First-principles data

HSE06 run on triclinic Mg₂Ga₁₀B₃N₃P₁₂ (P1, no. 1), close pair (remark: doubtful) finished: net spin moment of the cell = 0.000 μB
r2SCAN run on orthorhombic In₃AlP₂Sb₂ (Cmm2, no. 35), neutral P self-interstitial, 32-atom cell finished: net spin moment of the cell = 1 μB, largest spin moment on one atom = 0.180 μB
r2SCAN run on ZnSiO3 (Pnma), In substituting for Si, 25% In finished: net spin moment of the cell = 0.902 μB, largest spin moment on one atom = 0.223 μB
HSE06 run on tetragonal NbCo₉Al₂ (P4/mmm, no. 123), neutral Nb antisite on the Al site, 48-atom cell finished: net spin moment of the cell = 47.43 μB, largest spin moment on one atom = 2.060 μB
HSE06 run on tetragonal Ba₂FeBiO₆ (I4/mmm, no. 139), neutral missing O atom, 30-atom cell (remark: not the ground state) finished: net spin moment of the cell = 11.06 μB, largest spin moment on one atom = 3.762 μB
r2SCAN run on zinc-blende ZnSe (F4̄3m, no. 216), Pt atom occupying a Zn lattice site, 1 in 16 finished: net spin moment of the cell = 2 μB, largest spin moment on one atom = 0.832 μB
HSE06 run on trigonal In₃PAs₂ (P3m1, no. 156), neutral missing As atom (site 1 of 4), 48-atom cell (remark: doubtful) finished: net spin moment of the cell = 0.500 μB, largest spin moment on one atom = 0.056 μB
PBEsol run on trigonal KNiIrCl₆ (P312, no. 149), neutral Cl self-interstitial, 27-atom cell (remark: doubtful: the moment doesn't fit the electron count, so bands are partly filled on this k-mesh) finished: net spin moment of the cell = 6.878 μB, largest spin moment on one atom = 1.406 μB
r²SCAN+D3(BJ)-ATM run on ZrNbNO3 (P21), In substituting for Zr, 1 in 4 finished: net spin moment of the cell = 1 μB, largest spin moment on one atom = 0.656 μB
r²SCAN+D3(BJ) run on rock-salt MgSe, Bi atom occupying a Se lattice site, 1 in 27 finished: net spin moment of the cell = 1 μB, largest spin moment on one atom = 0.312 μB
MVS run on rhombohedral Li₇TaO₆ (R3, no. 146), Si atom occupying a Li lattice site (site 3 of 3), 3.57% Si finished: net spin moment of the cell = 1 μB
PBEsol run on Pd9NiSn2 (P4/mmm), Cd substituting for Pd (site 2 of 4), 2.78% Cd (remark: doubtful) finished: net spin moment of the cell = 4.005 μB